First-principles data

Crystal	Space group	Theory	Remark	Heat of formation [eV atom⁻¹]	experiment
Ag2HgZrS2TeSe	P1	MACE-MPA-0 (machine-learned potential)	-	-0.47	-
Fe3Ni4Ga	P4/mmm	GGA-PBEsol	-	-0.13	-
V4CrFe3	C2	DFT-LDA	doubtful: it includes the strain energy of another functional's geometry	-0.17	-
ordered In0.75Al0.25Bi	P-4m2	WC	doubtful: it includes the strain energy of another functional's geometry	0.06	-
CaY2InN	P4/mmm	SevenNet-0 (machine-learned potential)	-	-0.95	-
IrPt	Pmma	RPA@PBEsol	doubtful: it includes the strain energy of another functional's geometry	0.17	-
LiBO2	Cc	r²SCAN	-	-2.54	LiBO2 (P21/c): formation enthalpy -1032.2 kJ/mol (298.15 K)
Na2CdGeSe2S2	C2	GGA-PBEsol	-	-0.74	-
In2AsPSe6Te2	P1	PET-OMat-S (machine-learned potential)	-	-0.18	-
MgRhZn	P-62m	optB88-vdW	doubtful: it includes the strain energy of another functional's geometry	-0.33	-
PbHg4S3Se2	C2/m	PET-MAD-S 1.6 (machine-learned potential)	-	-0.21	-
Hf4InPC2	P-6m2	GGA-PBEsol	-	-0.97	-
BaCdAl2Si	Imm2	PET-MAD-S 1.6 (machine-learned potential)	-	-0.29	-
Cs2SnCl4I2	I4/mmm	HSE	-	-1.45	-
KTaF6	P42/mcm	BLYP	doubtful: it includes the strain energy of another functional's geometry	-3.34	-
OsTlOCl4	C2/m	HSE	doubtful: it includes the strain energy of another functional's geometry	-0.72	-
W2TaSi2C5	P3m1	r²SCAN	-	0.19	-
Cs6AgAuO2	P-6m2	LAK	doubtful: it includes the strain energy of another functional's geometry	-0.89	-
AlAsO4	Cmmm	OFR2	-	-2.02	AlAsO4 (P3121): formation enthalpy -1431.1 kJ/mol (298.15 K)
Mg4IrCu	I422	r²SCAN	-	-0.28	-
SnGeSi	P3m1	optB88-vdW	-	0.10	-
Mo4InC2As	P-6m2	GGA-PBEsol	-	-0.12	-
K2NaVO8	I-42m	r2SCAN+D3(BJ)	-	-1.42	-
CdPbO3	R-3	HSE	-	-0.91	-
BaAu2O2	I41/amd	SCAN+rVV10	-	-1.35	-
Bi2Te3	C2/m	rVV10	-	-0.16	Bi2Te3 (R-3m): formation enthalpy -77.4 kJ/mol (298 K)
ScCuIn	F-43m	WC	-	-0.30	-
BaAg2S2	P-3m1	HSE	-	-1.02	-
KYSeTe	R3m	DFT-LDA	-	-1.70	-
ordered W0.5Mo0.5Pt	Pmm2	DFT-LDA	doubtful: it includes the strain energy of another functional's geometry	-0.31	-
Mo4C	I41/amd	vdW-DF3-opt2	doubtful: it includes the strain energy of another functional's geometry	0.24	-
Zr4Sc2C3	C2/m	PET-MAD-S 1.6 (machine-learned potential)	-	-0.68	-